crystal; space group; case; theory; remark; result
CaIr2Si; I41/amd; Al_Si defect, 1 in 8; r²SCAN; -; density of states within about 0.4 eV of the Fermi energy 0.402 states/eV per atom
Zn2SnAs3; Cc; -; GGA-PBEsol; -; density of states within about 0.4 eV of the Fermi energy 0.380 states/eV per atom
TiHf2NbC4; R3m; neutral Hf-on-Nb antisite, 32-atom cell; OFR2; -; density of states within about 0.4 eV of the Fermi energy 0.208 states/eV per atom
La2PdAu3Ge4; P4mm; -; r²SCAN; -; density of states within about 0.4 eV of the Fermi energy 0.369 states/eV per atom
AgPd3Zn2Si4; C2; -; HSE12; -; "density of states within about 0.4 eV of the Fermi energy 0.219 states/eV per atom; enthalpy of mixing ΔH_mix from the C2/m end members Pd2ZnSi2 and Ag2ZnSi2 -6.605 meV atom⁻¹"
HfTiNi2Ge4; P4mm; Zr substituting for Hf, 1 in 4; HISS; -; density of states within about 0.4 eV of the Fermi energy 0.437 states/eV per atom
Zr4VCN4; Cm; Hf_Zr defect (site 4 of 4), 1 in 12; OFR2; -; density of states within about 0.4 eV of the Fermi energy 0.403 states/eV per atom
LaCuO3; R-3c; Sc_La defect, 1 in 8; MS1; -; density of states within about 0.4 eV of the Fermi energy 0.246 states/eV per atom
copper gallium telluride; P3m1; -; GGA-PBEsol; doubtful: the average over energy may be far from the value at the Fermi level itself, and can even change the other way; density of states within about 0.4 eV of the Fermi energy 0.260 states/eV per atom
ordered Mo0.5W0.5Pt; C2/m; -; vdW-DF2; -; "density of states within about 0.4 eV of the Fermi energy 0.755 states/eV per atom; enthalpy of mixing ΔH_mix from the Pmma end members MoPt and WPt -2.824 meV atom⁻¹"
Ba2Pt3Ga; Pmm2; neutral V_Ba defect (next to 4 Ga and 8 Pt), 24-atom cell; HSE; -; density of states within about 0.4 eV of the Fermi energy 0.404 states/eV per atom
L21 TiMn2Al; -; neutral Mn_Ti defect, 32-atom cell; GGA-PBEsol; -; "density of states within about 0.4 eV of the Fermi energy 0.802 states/eV per atom; spin polarisation in the vicinity of the Fermi level -56.92 %; net spin magnetisation per cell 24.52 μB; largest local spin magnetic moment μ_spin 1.740 μB"